When a (010) slab of cation-ordered orthorhombic ZnTiN<sub>2</sub> (film thickness 9.7 Å) is calculated with HSE06, the calculated VBM–CBM gap is 2.97 eV.